Ti at the Σ5 (210)/[001] symmetric tilt GB in body-centred cubic W, one solute atom per 0.90 nm² by DFT-PBEsol (remark: the same calculation in r2SCAN missed its lab check) -> min E_seg vs. substitutional solute in bulk W (E_seg < 0: segregation favored) 0.01 eV